HSE06 on r²SCAN+rVV10 geometries predicts that tetragonal (P42/nmc) HfO2 with Te on 6.25% of the cation sites (stress-free, one quasi-random Hf30Te2O64 cell) (remark: not checked against measurements; the tetragonal cell is distorted, and is tetragonal only on average) has an offset of the highest occupied level from that of the polar Pca2_1 phase, aligned at the anions of -0.35 eV and a ΔE_CBM vs polar Pca21 phase (anion alignment) of -0.19 eV. transition-state theory on r²SCAN+rVV10 predicts that (cyclopentadienyl)trimethoxohafnium adsorbed on a full inhibitor layer of bis(dimethylamino)dimethylsilane (bound by SiMe2(NMe2)2 + H* → SiC4H12N* + C2H7N; 1.7 per nm²), less one molecule per cell, on amorphous HfO2 with 6.7 OH/nm² (A = 1.19 nm², P = 10 Pa) (remark: not checked against measurements; one patch of a glass that a learned potential made; with estimated vibrations) has a log10 of the equilibrium site occupancy (fraction of sites) by the intact molecule at 250 °C, neglecting reactions of -0.9.